Simulation summary

Within r²SCAN+rVV10, the ferroelectric orthorhombic HfO₂ (100)/HfN (100) interface (remark: an idealized interface; this method failed its lab check) is found to have a relaxed-ion inverse interface capacitance of -0.1 m²/F and a ΔEOT (relaxed ions) of 0.0 Å.
the interface of BaTi₀.₂₅Ge₀.₇₅O₃ with Y₀.₅Bi₀.₅Al₀.₅Sc₀.₅O₃ on Y₀.₅Bi₀.₅Al₀.₅Sc₀.₅O₃(001) was studied in a dielectric-dependent hybrid with spin–orbit coupling, where its VBO (BaTi₀.₂₅Ge₀.₇₅O₃ − Y₀.₅Bi₀.₅Al₀.₅Sc₀.₅O₃) equals -1.138 eV, its computed bandgap of BaTi₀.₂₅Ge₀.₇₅O₃ equals 3.421 eV and its computed bandgap of Y₀.₅Bi₀.₅Al₀.₅Sc₀.₅O₃ equals 4.003 eV.
Within r2SCAN, a PdCoO₂ contact to AlGaN₂ (0001) is found to have an interfacial energy of -2.57 J/m2.
InGaAs₂ (112) [zincblende (110)]/AlGaAs₂ (100) [zincblende (110)], coincidence cell 3 was studied in HSE06 (remark: not checked against measurements), where its VBO (InGaAs₂ − AlGaAs₂) equals 0.39 eV and its CBO (InGaAs₂ − AlGaAs₂) equals -0.79 eV.
the B₄C (010)/LuN (100) interface was studied in r²SCAN+rVV10, where its work per unit area to separate the interface into two free surfaces equals 2.57 J/m2, its shortest interatomic distance across the interface equals 1.38 Å and its interface dipole Δ equals 1.90 eV.
Within r²SCAN+rVV10, Pm-3m TmIn3(110) on Pnma LaCrO3(100) is found to have a shortest interatomic distance across the interface of 2.10 Å and an interface dipole Δ of 0.06 eV.
an YRh₂ contact to c-BN (001) was studied in r²SCAN with HSE06 band edges (remark: this method failed its lab check), where its n-type SBH equals 3.72 eV and its p-type SBH equals 2.06 eV.
the W (110)/V-terminated V₃Si (001) (A15 type) interface was studied in r²SCAN+rVV10, where its reversible work per unit area to separate the interface into two free surfaces equals 4.82 J/m2, its work of adhesion (capped at twice the metal surface energy) equals 4.82 J/m2, its contact angle equals 77 degrees and its equilibrium interfacial distance d0 equals 1.76 Å.
P63/mmc Hf2S(10-10) on Pnma SrGd2O4(100) was studied in r²SCAN+rVV10, where its shortest interatomic distance across the interface equals 2.05 Å and its interface dipole Δ equals 2.98 eV.
R32 Ni3Se2(10-11) on R-3m Sb2Te2Se(0001) was studied in r²SCAN+rVV10 (remark: this method failed a lab check: work of separation), where its work per unit area to separate the interface into two free surfaces equals 0.41 J/m2.
Within r2SCAN, an Ag₃Sn contact to 4H-SiC (0001) is found to have an interfacial energy of 1.86 J/m2.
Within r²SCAN+rVV10, I-42d CuAlTe2(110) on F-43m AlSb(110) is found to have a VBO (CuAlTe₂ − AlSb) of -0.02 eV.
the Ga (010)/SiO₂ (100) (rutile structure) interface was studied in r²SCAN+rVV10 with HSE06 band edges, where its n-type SBH equals 2.40 eV.
a Pt₇Cu contact to Si (001) was studied in r2SCAN, where its interfacial energy equals -3.50 J/m2.
Within r²SCAN+rVV10, the SrAg₅ (0001)/Ba₂TiSi₂O₈ (100) interface is found to have a shortest interatomic distance across the interface of 2.26 Å and an interface dipole Δ of 0.89 eV.
the Pd (111)/Na₂O (111) (antifluorite type) interface was studied in r²SCAN+rVV10 with HSE06 band edges, where its n-type SBH equals 2.54 eV.
the AgMg (110)/Ti-terminated Ti₂SC (0001) (211 MAX type) interface was studied in r²SCAN+rVV10, where its reversible work per unit area to separate the interface into two free surfaces equals 2.94 J/m2, its work of adhesion (capped at twice the metal surface energy) equals 2.18 J/m2, its contact angle equals 0 degrees and its equilibrium interfacial distance d0 equals 2.51 Å.
Within dielectric-dependent PBE0, the amorphous Si₀.₈In₀.₂O₁.₉/GaN interface (remark: a learned potential made the glass) is found to have a computed band-gap energy of the gate insulator of 7.092 eV.
La₃Fe on an amorphous ZrO₂ substrate was studied in r2SCAN (remark: a learned potential made the glass; this method failed a lab check: effective work function on HfO₂), where its WF_eff equals 3.565 eV.
Au₂O₃ (010)/InPS₄ (100) was studied in r²SCAN+rVV10 with HSE06 band edges, where its VBO (Au₂O₃ − InPS₄) equals -0.16 eV and its CBO (Au₂O₃ − InPS₄) equals -1.12 eV.
Within r²SCAN+rVV10, the cubic CuI (110)/As₂Se₃ (010) interface is found to have a work per unit area to separate the interface into two free surfaces of 0.31 J/m2, a shortest interatomic distance across the interface of 2.39 Å and an interface dipole Δ of 0.43 eV.
rhombohedral MoS₂ (0001)/Cu₃NbS₄ (110) was studied in r²SCAN+rVV10 with HSE06 band edges, where its VBO (MoS₂ − Cu₃NbS₄) equals -0.32 eV and its CBO (MoS₂ − Cu₃NbS₄) equals -1.49 eV.
the PtIn₂ (111)/Sb₂Se₃ (100) interface was studied in r²SCAN+rVV10 (remark: this method failed a lab check: work of separation), where its work per unit area to separate the interface into two free surfaces equals 0.57 J/m2.
the Ni (100)/Ir₃Si (001) interface was studied in r²SCAN+rVV10, where its work per unit area to separate the interface into two free surfaces equals 5.49 J/m2, its shortest interatomic distance across the interface equals 2.49 Å and its contact potential difference Φ(Ni) − Φ(Ir₃Si) equals -0.13 eV.
Within r²SCAN+rVV10, the MoP₂ (021)/Hf₅Al₃N (10-11) interface is found to have a work per unit area to separate the interface into two free surfaces of 3.63 J/m2, a shortest interatomic distance across the interface of 2.24 Å and a contact potential difference Φ(MoP₂) − Φ(Hf₅Al₃N) of 0.92 eV.
Within r2SCAN, Pb₃Pd on an amorphous HfO₂ substrate (remark: a learned potential made the glass) is found to have a metal work function after separation from the dielectric of 3.928 eV and a work of adhesion Wad for rigid separation of 0.257 J/m2.
Fm-3m Ir(111) on Pm-3n Nb3Te(111) was studied in r²SCAN+rVV10, where its work per unit area to separate the interface into two free surfaces equals 4.87 J/m2, its shortest interatomic distance across the interface equals 2.54 Å and its contact potential difference Φ(Ir) − Φ(Nb₃Te) equals 1.90 eV.
Within r²SCAN+rVV10, the CoSi (100)/PtS (101) interface is found to have a shortest interatomic distance across the interface of 2.09 Å and an interface dipole Δ of -0.63 eV.
a Ni₂Si contact to InAlP₂ (110) was studied in r2SCAN, where its interfacial energy equals 1.34 J/m2.
InSe (0001) (P6₃/mmc)/Bi₂Se₃ (0001) was studied in r²SCAN+rVV10 with HSE06 band edges, where its VBO (InSe − Bi₂Se₃) equals 0.11 eV.
Within r²SCAN+rVV10 with HSE06 band edges, the Pt₃Sn (111)/ZnO (11−20) (wurtzite type) interface is found to have an n-type SBH of 0.40 eV.
the interface of In₀.₅Al₀.₃₁₂₅Ga₀.₁₈₇₅As with Zn₀.₈₁₂₅Cd₀.₁₈₇₅S₀.₄₃₇₅Te₀.₅₆₂₅ on InP(110) was studied in HSE06 with spin–orbit coupling, where its VBO (In₀.₅Al₀.₃₁₂₅Ga₀.₁₈₇₅As − Zn₀.₈₁₂₅Cd₀.₁₈₇₅S₀.₄₃₇₅Te₀.₅₆₂₅) equals 0.264 eV, its computed bandgap of In₀.₅Al₀.₃₁₂₅Ga₀.₁₈₇₅As equals 1.105 eV and its computed bandgap of Zn₀.₈₁₂₅Cd₀.₁₈₇₅S₀.₄₃₇₅Te₀.₅₆₂₅ equals 1.764 eV.